{"compound": "hybrid organosilica glass (SiCOH) with CH2 substituted for one in four bridging oxygens (simulation cell Si32C16O48H32)", "system": "reaction Si-C + HF → Si-F + H-C of one molecule with one Si-C bond, at one 1.85 Å bond picked as typical, with the attacked Si bonded to 2 O and 2 C, and the leaving C to 2 H and 2 Si at angles of 105°, 109° and 118° to the bond, at the transition state", "method": "r2SCAN+rVV10", "remark": "the glass is a bond-switching model", "Bader charge of the attacked Si [e]": 3.08, "Bader charge of the leaving C [e]": -1.34, "Bader charge of the molecule's F [e]": -0.80, "Bader charge of the transferred H [e]": 0.42}
{"compound": "oxygen vacancy with adjacent nitrogen substitution (2 N for 2 O) close to the interface of amorphous SiO2 on amorphous InGaZnO4 (model 2)", "system": "6.6 Å into the amorphous InGaZnO4 from interface 1", "method": "HSE06 hybrid DFT", "remark": "one site in one model; the defect moves or rebonds away from this site; this method missed its lab check", "isotropic N-14 hyperfine coupling of the atom with the most spin (charge state +3) [MHz]": 28.4}
{"compound": "TiAl3", "space_group": "#139", "system": "C diffusing interstitially, in the fastest direction, nearly isotropic", "method": "r2SCAN + harmonic transition-state theory", "remark": "not checked against measurements", "log10 of the diffusivity in m²/s (100 °C)": -35.3, "log10 of the diffusivity in m²/s (400 °C)": -22.1, "log10 of the diffusivity in m²/s (800 °C)": -15.8, "activation energy of diffusion (Arrhenius slope at 400 °C) [eV]": 2.20, "log10 of the diffusion prefactor D0 in m²/s (400 °C)": -5.6}
{"compound": "Si dangling bond (backed by two N and one O) with added F near the interface of Si2N2O on Si(001)", "system": "3.4 Å into the amorphous Si2N2O from interface 2", "method": "HISS", "remark": "one site in one model; shallow levels aren't counted; a lower structure may be missing", "stable charge across the gap of Si [e]": 0.00}
{"compound": "wurtzite AlN with 8.33% B on the cation sublattice, the B atoms occupying only every other basal plane", "system": "stress-free, Al44B4N48 cell, single domain", "method": "r2SCAN+rVV10", "clamped-ion piezoelectric constant e33 [C/m²]": -0.44, "internal-strain part of the piezoelectric constant e33 [C/m²]": 1.90, "clamped-ion elastic constant C33 [GPa]": 496}
{"compound": "amorphous Ga2O3", "system": "H atom (no metal; nearest O at 2.23 and 2.35 Å) with the most spin in its sphere at interstitial H (charge 0; as unbonded H; nearest metals Ga at 2.4 Å, Ga at 2.7 Å, Ga at 2.8 Å, Ga at 2.9 Å and Ga at 3.0 Å)", "method": "HSE06 on r2SCAN geometries", "remark": "a learned potential made the glass; this form is never the stable one in HSE06", "net s spin on the atom (in its PAW sphere) [electrons]": 0.358}
{"compound": "Ti(CH3NCH2)(N(CH3)2)3 adsorbed on Si-terminated TiSi(210) (axes b < c < a)", "method": "optB88-vdW//rev-vdW-DF2", "remark": "the same calculation in rev-vdW-DF2 missed its lab check", "formation energy (against Ti(s), CH4(g), NH3(g) and H2(g)) [eV]": 3.81}
{"compound": "ZrO2:Dy (Pca2₁, 12.5% cation-site substitution, 3.12% of O sites vacant for charge balance)", "system": "stress-free, one quasi-random Zr28Dy4O62 cell, single domain, axis 1 the long one and 3 along the polarization as counted from fluorite", "method": "DFT (PBEsol)", "remark": "not checked against measurements; a more distorted form of the stress-free polar phase is lower", "piezoelectric constant d33 [pm/V]": -2.1, "piezoelectric constant d31 [pm/V]": 1.1, "piezoelectric constant d32 [pm/V]": -2.9, "piezoelectric constant d15 [pm/V]": 0.3, "piezoelectric constant d24 [pm/V]": 12.5, "piezoelectric constant d33,f of a clamped film (along c) [pm/V]": -2.82}